Calculations on orthorhombic Ga3As2Sb (010) (Imm2) (18.5 Å film) with HSE06@PBE yield a calculated band gap of 1.09 eV.
Calculations on orthorhombic Ta3CN2 (010) (Imm2) (13.5 Å film) with r2SCAN meta-GGA yield a density of states within about 0.2 eV of the Fermi level of 0.329 states/eV per atom.
With r2SCAN+rVV10, we obtain for the (010) surface of NbSn2 (Fddd) (7.4 Å film) a density of states within about 0.2 eV of the Fermi level of 0.587 states/eV per atom.
Calculations on In2Ga2AlP4As (Cm) with MS2 (remark: doubtful: it includes the strain energy of another functional's geometry) yield a formation energy of -0.38 eV per atom.
Calculations on tetragonal gadolinium dicarbide (110) (7.8 Å film) with DFT (PBEsol) (remark: not the ground state) yield a mean distance to the nearest neighbour of 1.689 Å, a distance between the film's outermost nuclei of 5.331 Å and a shortest distance between two atoms of 1.289 Å.
With DFT (PBEsol), we obtain for orthorhombic ordered TiSi0.75Ge0.25 (Fmmm) a formation energy of -0.59 eV per atom.
With HSE06@PBE, we obtain for an ultrathin sheet of orthorhombic antimony tritelluride (Sb2Te3) (Pnma) (1 layer) a calculated band gap of 1.18 eV. Measurements on Sb2Te3 (phase not stated) find a band gap of 0.3 eV (approximate value, p-type).
Calculations on a (10-10) surface slab of Al3Cu2Ni (about 7 Å thick ({211} on the underlying cubic axes)) with r2SCAN meta-GGA yield a work function of 4.40 eV.
With LAK, we obtain for monoclinic Bi3Tl2KS6 (C2/m) a hole mass (harmonic mean over directions) of 0.576 m_e.
With DFT (PBEsol), we obtain for SnSiO4 (I41md) a density of 5.811 g/cm³, a mean distance to the nearest neighbour of 1.813 Å, a lattice constant a of 6.381 Å, a lattice constant c of 5.916 Å and a mean distance from Si to its 6 nearest neighbours of 1.843 Å.
Calculations on orthorhombic W3Nb (Cmmm) with PET-MAD-S 1.6 (machine-learned potential) yield a bulk modulus of 199 GPa.
With PET-OMat-S (machine-learned potential), we obtain for an ultrathin sheet of In6TeS5 (remark: doubtful: the cell and its end members may not have kept one structure) an energy of mixing from InTe and InS as such sheets of 7.669 meV/atom.
Calculations on CoAuSi4 (R-3m) with PET-OMat-S (machine-learned potential) yield a bulk modulus of 135 GPa.
Calculations on the point defect O_{N} (site 2 of 4) in orthorhombic ordered Ta0.5Nb0.5N (Pmm2) (1 in 12) with MACE-MPA-0 (machine-learned potential) yield a substitution energy of -0.46 eV.
With DFT (PBEsol), we obtain for a neutral Sc vacancy (site 1 of 2) in YSc2InN4 (I-4m2) (under +2.25% of biaxial strain in the (001) plane, 32-atom cell) a mean outward shift of the defect site's first shell of neighbours of 0.198 Å and a largest shift of a host atom of 0.201 Å.
With DFT (PBE), we obtain for hexagonal Mg2PCl (P-6m2) a calculated smallest direct gap of 1.234 eV.
With DFT (PBEsol), we obtain for the point defect Te_{As} in rhombohedral ordered Ga0.5Al0.5As0.5Sb0.5 (R3m) (1 in 7) a substitution energy of 0.79 eV.
With WC, we obtain for the neutral point defect N_{As} in trigonal AlGa3N3As (P3m1) (32-atom cell) a density of states within about 0.4 eV of the Fermi level of 0.096 states/eV per atom.
With DFT (PBEsol), we obtain for the neutral point defect v_{As} (site 4 of 4) in rhombohedral AlGa5As6 (R3) (48-atom cell, from the pure elements) (remark: doubtful: it includes the strain energy of another functional's geometry) a formation energy of 3.32 eV.
Calculations on rhombohedral Zr4CN3 (R-3m) with DFT (PBE) yield a density of states within about 0.4 eV of the Fermi level of 0.291 states/eV per atom.
Calculations on monoclinic Al2V3MnB4 (Cm) with r2SCAN meta-GGA yield a formation energy of -0.56 eV per atom.
With HSE06@PBE, we obtain for rhombohedral SnPbSeTe (11-20) (R3m) (8.9 Å film) an electron affinity of 3.63 eV.
With DFT (PBEsol), we obtain for hexagonal RuAg (11-20) (P-6m2) (4.0 Å film) a work function of 4.49 eV.
With GLLB-SC, we obtain for monoclinic ordered HfSn0.5Ge0.5SiN4 (Pm) (remark: doubtful) a hole mass (harmonic mean over directions) of 1.590 m_e.
Calculations on orthorhombic Zn2BeS2Te (010) (Imm2) (7.8 Å film) with LAK yield an electron affinity of 2.92 eV.
Calculations on a (001) film of MnP (about 9 Å thick) with DFT (PBEsol) yield a density of states within about 0.2 eV of the Fermi level of 0.642 states/eV per atom, a spin polarisation near the Fermi level of -37.92 % and a largest spin moment on one atom of 2.243 μB.
With DFT (PBEsol), we obtain for TiGeO4 (Cmmm) a formation energy of -2.43 eV per atom.
With DFT (PBE), we obtain for tetragonal V4ScN5 (101) (P4/mmm) (8.5 Å film) (remark: doubtful: the cells may differ in a second way, such as a distortion that only some of them made, so their differences needn't come from the stated change) a work function of 3.02 eV.
Calculations on hexagonal AgCo (11-20) (P-6m2) (8.1 Å film) with DFT (PBE) yield a spin polarisation near the Fermi level of -68.12 % and a largest spin moment on one atom of 1.809 μB.
Calculations on the neutral point defect v_{P} (site 2 of 5) in triclinic Al3Ga3P5As (P1) (24-atom cell) with HSEsol yield a calculated widest gap near the Fermi level of 0.342 eV and a calculated gap between filled and empty levels of 0.000 eV.
Calculations on trigonal ZnCuS2 (P3m1) with PET-OMat-S (machine-learned potential) yield an elastic constant C44 of 17.82 GPa, a Poisson's ratio (Hill average) of 0.360, a longitudinal speed of sound in a polycrystal of 4.950 km/s, a transverse speed of sound in a polycrystal of 2.313 km/s and an elastic Debye temperature of 290.9 K.
Calculations on orthorhombic GaIn2Sc2Y2N7 (Imm2) with DFT (PBEsol) yield a density of 6.411 g/cm³, a mean distance to the nearest neighbour of 2.252 Å, a lattice constant a of 3.264 Å, a lattice constant b of 4.683 Å, a lattice constant c of 22.54 Å and a mean distance from In to its 6 nearest neighbours of 2.318 Å.